Simulation summary

r2SCAN+rVV10 predicts that a short-circuited metal-insulator-metal stack of Pt(110), monoclinic P21/c HfO2(001) and Pt(110) (d = 8 cation planes, strain-clamped to the polar phase, the 2-fold a axis along the polar phase's long axis, fcc Pt coherently strained to it, sharp single-domain model) (remark: not checked against measurements; the electrode is strained by up to 6.2%; an electrode reconstructed; an electrode reconstructed in the reference capacitor) has an energy relative to the same capacitor with a polar film of -29 meV per formula unit and a part of the energy relative to the polar capacitor that comes from the two interfaces and the field of 0.10 J/m².